DFT results

At the LAK level, tetragonal GeY₂O₄ [I4/mmm] shows a near-Fermi-level density of states (DOS, window half-width ≈ 0.2 eV) of 0.262 states/eV per atom.
At the PBEsol level, trigonal NbSi₃C₂Ge₂ [P3m1] shows a near-Fermi-level density of states (DOS, window half-width ≈ 0.4 eV) of 0.383 states/eV per atom.